Computed values

FeCoGe2 [Cmmm] by DFT-r2SCAN -> density 7.71 g/cm^3, atomisation energy per atom 4.28 eV per atom, density of states at the Fermi level 0.444 per eV per atom
ZnRuF7 [P212121] by r2SCAN+rVV10 -> density 4.15 g/cm^3, decomposition energy (negative if stable) 9 meV/atom, atomisation energy per atom 3.78 eV per atom
intermetallic LaAl3 [Cmcm] by DFT-r2SCAN -> density 4.03 g/cm^3, atomisation energy per atom 4.15 eV per atom, density of states at the Fermi level 0.218 per eV per atom; vs measured: LaAl3 (P63/mmc): density = 4.12 g/cm³ (X-ray density)
manganese zinc arsenide (MnZn2As2) [Ibam] by DFT-r2SCAN -> density 5.45 g/cm^3, decomposition energy (negative if stable) 51 meV/atom, atomisation energy per atom 2.62 eV per atom